Simulation summary

PET-OMat-S (machine-learned potential) predicts that Y2ScInGa2N6 (Cm) has a highest Γ-point phonon frequency of the simulation cell of 616.4 1/cm. PET-MAD-S 1.6 (machine-learned potential) gives rhombohedral BaSr2TiMoO8 (R3m) a highest Γ-point phonon frequency of the simulation cell of 957.0 1/cm. DFT (PBE) predicts that AlBN2 (P-4m2) has a highest Γ-point phonon frequency of the simulation cell of 926.8 1/cm. MACE-MPA-0+D3(BJ) (machine-learned potential) gives a sheet of Al4TeSeO2 (remark: doubtful: it relaxed to a cell whose proportions differ from the given one's by over 8%) a highest Γ-point phonon frequency of the simulation cell of 580.4 1/cm. DFT (PBE) gives trigonal ordered Sn0.25Si0.5Ge0.25 (P3m1) a highest Γ-point phonon frequency of the simulation cell of 368.4 1/cm. DFT (PBE) gives cubic ordered In0.25Ga0.75Sb (P-43m) (remark: doubtful: the pseudopotential, basis or grid may have caused an error) a highest Γ-point phonon frequency of the simulation cell of 169.9 1/cm. DFT (PBEsol) gives tetragonal AlBP2 (P-4m2) a highest Γ-point phonon frequency of the simulation cell of 665.5 1/cm. DFT (PBE) gives a nanosheet of ordered GaTe0.5S0.5 a highest Γ-point phonon frequency of the simulation cell of 293.9 1/cm. SevenNet-0 (machine-learned potential) gives cubic ordered Mg0.25Zn0.75O (Pm-3m) a highest Γ-point phonon frequency of the simulation cell of 428.8 1/cm and an E_mix (ref. ZnO and MgO, both Fm-3m) of -10.16 meV atom⁻¹. DFT (r2SCAN) predicts that monoclinic Ga4Al2PN5 (C2) has a highest Γ-point phonon frequency of the simulation cell of 685.2 1/cm and an E_mix (ref. Ga2AlN3 and Ga2AlP3, both I-4m2) of 179.1 meV atom⁻¹. SevenNet-l3i5 (machine-learned potential) predicts that Ti2ZrSnO8 (I-4) has a highest Γ-point phonon frequency of the simulation cell of 732.5 1/cm. Stillinger-Weber (force field) predicts that tiemannite (mercury selenide) has a highest Γ-point phonon frequency of the simulation cell of 216.3 1/cm. GFN1-xTB (tight binding) gives monoclinic GeCSi10 (Cm) a highest Γ-point phonon frequency of the simulation cell of 504.4 1/cm and an E_mix (ref. GeSi5 and CSi5, both P-1) of 14.16 meV atom⁻¹. r2SCAN+rVV10 predicts that trigonal Se (selenium) (P3121) has a highest Γ-point phonon frequency of the simulation cell of 249.0 1/cm. MACE-MPA-0 (machine-learned potential) gives rhombohedral ordered LiTa0.5Nb0.5O3 (R3) a highest Γ-point phonon frequency of the simulation cell of 877.1 1/cm and an E_mix (ref. LiNbO3 and LiTaO3, both R3c) of -5.428 meV atom⁻¹. PET-OMat-S (machine-learned potential) gives orthorhombic ordered In0.5Al0.5N (Pmn21) a highest Γ-point phonon frequency of the simulation cell of 710.3 1/cm.